HSE06 predicts that Ga₃Mg₂Ag₂NaS₈ in P2 has a formation energy of -0.95 eV/atom.
PBEsol predicts that RuSiAsP in Pmc2₁ has a density of 6.10 g/cm³, an energy above competing phases of 101 meV/atom and a states at Fermi level of 0.27 per eV per atom.